Simulation summary

Al3GaN2AsP in Cm by r2SCAN+SOC (remark: doubtful: it includes the strain energy of another functional's geometry) -> mixing energy relative to Al3GaN2As2 and Al3GaN2P2 in the Cmm2 structure 4.163 meV atom⁻¹